According to r2SCAN on r2SCAN+rVV10 geometries, a C atom (in a molecule with no bond to the surface; bonded to O and Co; one of 6 alike) of intact adsorbed dicobalt hexacarbonyl tert-butylacetylene on α-cristobalite SiO2(101) with 4.9 single silanols per nm² (coverage 0.61 per nm²) has an initial-state Bader charge of C (no core hole) of 1.02 e and a spread of initial-state C 1s binding-energy shifts over like sites (maximum minus minimum) of 0.34 eV. At the r2SCAN on r2SCAN+rVV10 geometries level, a C atom (bonded to H and 2 C; one of 3 alike) of intact adsorbed pyridine on aminated monoclinic HfO2(001) slab with 3.8 NH2 and 3.8 OH per nm², both in bridge sites (surface coverage 0.95 nm⁻²) (remark: the surface is metastable, as it has a lower form) shows an initial-state Bader charge of C (no core hole) of -0.04 e and a spread of initial-state C 1s binding-energy shifts over like sites (maximum minus minimum) of 0.35 eV. At the r2SCAN on r2SCAN+rVV10 geometries level, a C atom (in CH3; bonded to 3 H, and to Zn of the surface) of the adsorbed product of the step GaMe3 → GaMe2* + Me* on pristine wurtzite ZnO(10-10) (surface coverage 0.75 nm⁻²) (remark: the product may have lower forms) shows an initial-state Bader charge of C (no core hole) of -0.23 e, a net Bader charge of the core-ionized carbon atom, core-hole charge included of -1.15 e and an adsorbate's uptake of Bader electrons in response to core ionisation (overstates the charge transfer) of 0.40. According to r2SCAN on r2SCAN+rVV10 geometries, a C atom (bonded to 3 H and N; one of 4 alike) of intact adsorbed W(NtBu)2(NMe2)2 on amorphous Al2O3 with 7.2 OH per nm² (coverage 0.45 per nm²) (remark: one small patch, and a learned potential made the glass; the surface is metastable, as it has a lower form; at best metastable, as a reacted form is lower) has an initial-state Bader charge of C (no core hole) of 0.30 e, a net Bader charge of the core-ionized carbon atom, core-hole charge included of -0.78 e, an adsorbate's uptake of Bader electrons in response to core ionisation (overstates the charge transfer) of 0.10 and a spread of initial-state C 1s binding-energy shifts over like sites (maximum minus minimum) of 0.39 eV. According to r2SCAN on r2SCAN+rVV10 geometries, a C atom (bonded to 3 H and C) of intact adsorbed acetic acid on bare h-La2O3(0001) (surface coverage 0.83 nm⁻²) (remark: at best metastable, as a reacted form is lower) has an initial-state Bader charge of C (no core hole) of 0.01 e. At the r2SCAN on r2SCAN+rVV10 geometries level, a C atom (bonded to 3 H and Si) of intact adsorbed SiMe(OMe)3 on bare (111)-oriented copper surface (surface coverage 1.14 nm⁻²) shows an initial-state Bader charge of C (no core hole) of -0.74 e.